DFT results

Formula & System & Theory & Remark & Result \\
\hline
Br-adsorbed Ru(0001) (θ = 11.9 Br/nm², initially adsorbate-free surface) & removal of one surface atom as RuBr4(g), 0.76 nm² slab cell & r²SCAN+rVV10 & not checked against measurements; a rebuilt layer, which a real surface needn't reach; an upper bound & lowest removal energy found among the sites, with any ligands supplied by the surface 1.89 eV \\
NF3 adsorbed on bare W(110) & coverage 0.88 per nm², reacted: split into N (on W) and 3 × F (on W), 3 F-N bonds opened & r²SCAN+rVV10 & this method missed its lab check; other products may be lower & adsorption energy with surface reaction, referenced to the gas-phase molecule (exothermic negative) -12.46 eV \\
ZrF$_{4}$(-111) in the β phase & reaction Zr* + 4 F* + Zn(C2H5)2(g) → Zr vacancy + ZrF3(C2H5)(g) + ZnF(C2H5)(g) at a top Zr atom (originally bonded to 6 F), 1.80 nm² slab cell & rev-vdW-DF2//r²SCAN+rVV10 & r2SCAN+rVV10 missed its lab check on which materials etch & net reaction energy per atom removed 3.14 eV \\
amorphous In-Zn-O with In:Zn = 1:3 & O atom (neighbours Zn at 1.89 Å (which has 3 O), In at 2.09 Å (4 O), In at 2.13 Å (6 O); 3.0 Å from the defect) at an O vacancy holding one H (charge -1; as H on metal; the missing O was bonded to 1 In and 3 Zn; nearest metals Zn at 2.0 Å, Zn at 2.1 Å, Zn at 2.4 Å, In at 2.5 Å and Zn at 3.1 Å) & HSE06 on r²SCAN geometries & such values missed their lab check; a learned potential made the glass; it may ionize in a larger cell; metals trap two of the electrons, and in HSE06 such forms are almost never as stable as charge +1; includes a lasting rearrangement of the glass & ¹⁷O quadrupole coupling C_Q (eQV_zz/h) 5.15 MHz; η (EFG) 0.72 \\
Br substituting for S in free-standing monolayer 2H-WS$_{2}$ & - & r²SCAN+rVV10 & a lower bound, as the guest's own compounds aren't counted; not checked against measurements & uncharged-defect formation energy (W-rich, μ_Br from solid Br) 0.96 eV; uncharged-defect formation energy (S-rich, μ_Br from solid Br) 2.24 eV \\
gas-phase reaction HfCl4(PMe3) → HfCl4 + PMe3 & - & a collision-limit estimate on r²SCAN-D4//PBE0-D3(BJ) & not checked against measurements & log10 of the upper limit to the high-pressure-limit rate constant (s⁻¹) at 200 °C 7.4; log10 of the upper limit to the high-pressure-limit rate constant (s⁻¹) at 300 °C 9.3; log10 of the upper limit to the high-pressure-limit rate constant (s⁻¹) at 400 °C 10.6 \\
amorphous InGaZnO4 & O atom (bonded to 1 In, 2 Ga and 1 Zn; 4.00 Å from the defect) at interstitial H (charge -1; as a hydroxyl; nearest metals Zn at 2.3 Å, Ga at 2.3 Å, Ga at 2.5 Å, Ga at 2.6 Å and Zn at 2.9 Å) & LAK on r²SCAN geometries & such values missed their lab check; a learned potential made the glass; it may ionize in a larger cell; metals trap two of the electrons, and in HSE06 such forms are almost never as stable as charge +1 & ¹⁷O quadrupole coupling C_Q (eQV_zz/h) -3.69 MHz \\
low quartz (silicon(IV) oxide) & substitutional Cu on the Si site (Cu$_\text{Si}$), overall spin moment 4 μB when the defect charge is +1, 3 μB when it is 0 & HISS & the same atoms are lower as another defect; a lower electronic state was found; such values missed their lab check & E$_{rel}$ (q = +1, from the q = 0 geometry) 1.55 eV; Huang–Rhys factor in charge state +1, starting from the geometry of charge state 0 50; accepting-mode phonon energy ħΩ for charge state +1, along the +1/0 configuration coordinate 26 meV; E$_{rel}$ (q = 0, from the q = +1 geometry) 1.02 eV; Huang–Rhys factor in charge state 0, starting from the geometry of charge state +1 30; accepting-mode phonon energy ħΩ for charge state 0, along the +1/0 configuration coordinate 25 meV \\
gas-phase ligand exchange between MoF$_{6}$ and BCl$_{3}$ to form MoClF$_{5}$ and BCl$_{2}$F & - & ωB97M-V//ωB97X-D3(BJ) & not checked against measurements & 298 K enthalpy of the transition structure for elementary step 1 of 2 on the singlet PES relative to infinitely separated reactants 62.6 kJ/mol \\
pristine NiSi(010) in the Pnma setting with b as the smallest lattice parameter & F atom (in F5Mo; bonded to Mo, and to Ni of the surface) of reacted MoF6 (split into F4Mo (on Ni and Si) and 2 × F (on Si)), coverage 0.89 × 10¹⁴ cm⁻² & r²SCAN on r²SCAN+rVV10 geometries & the thin slab distorts; the surface is metastable, as it has a lower form; other products may be lower & ground-state Bader charge of F -0.63 e; Bader charge on F in the core-hole state, including the charge of the hole -0.02 e; gain in QTAIM electron population of the adsorbate due to the core hole (exaggerates the charge transfer) 0.70 \\
PH3 adsorbed on bare Ir(111) & coverage 0.98 per nm², reacted: split into PH2 (on Ir) and H (on Ir), 1 P-H bond opened & r²SCAN+rVV10 & this method missed its lab check; other products may be lower & adsorption energy with surface reaction, referenced to the gas-phase molecule (exothermic negative) -2.79 eV \\
reaction SiH$_{2}$FBr(g) + e⁻ → SiHFBr⁺(g) + H(g) + 2e⁻ & - & r²SCAN-D4//ωB97X-D3(BJ) & not checked against measurements & thermochemical onset at 0 K 11.79 eV \\
SiH2Cl2 adsorbed on bare CoSi2(111), ending in a Si-Co-Si trilayer & coverage 0.91 per nm², reacted: split into SiH2Cl (on Co and Si) and Cl (on Co and Si), 1 Si-Cl bond opened & rev-vdW-DF2 & not checked against measurements; other products may be lower & adsorption energy with surface reaction, referenced to the gas-phase molecule (exothermic negative) -1.11 eV \\
an isolated pair of neutral Fe atoms & lowest electronic state found, head-on collision, by centre-of-mass energy & scalar-relativistic CCSD(T) & not checked against measurements; less sure, as one determinant describes the pair poorly & minimum internuclear distance at a collision energy of 1 eV 1.762 Å; minimum internuclear distance at a collision energy of 3 eV 1.562 Å \\
the gas-phase reaction TiCp2(NMe2)2 → TiCp2H(NMe2) + MeN=CH2 & - & r²SCAN-D4//PBE0-D3(BJ) & not checked against measurements & ΔH_298K for the reaction 121.9 kJ/mol \\
MgO in the B1 (NaCl) phase & (111) film at 0% biaxial strain, space group Fm-3m & DFT (LDA) & not checked against measurements & theoretical energy gap 5.05 eV \\